First-principles data

cubic Ca₂SnZrO₆ in Fm3̄m, no. 225, pressure: 15 GPa
functional: PBEsol
lattice parameter a: 7.910 angstrom
ρ_calc: 5.181 g/cm^3
mean NN distance: 2.134 angstrom
shortest bond length from Zr to its first coordination sphere: 1.990 angstrom
longest Zr–X distance (X = first-shell neighbor): 1.990 angstrom
relative volume variation: -7.356 %

trigonal In₂Ga₂SSe₃ in P3m1, no. 156, -3% (0001) biaxial strain
functional: PBE+D3(BJ)
lattice parameter a: 3.738 angstrom
lattice constant c: 16.51 angstrom
ρ_calc: 5.302 g/cm^3
mean NN distance: 2.513 angstrom
shortest bond length from S to its first coordination sphere: 2.394 angstrom
longest S–X distance (X = first-shell neighbor): 2.394 angstrom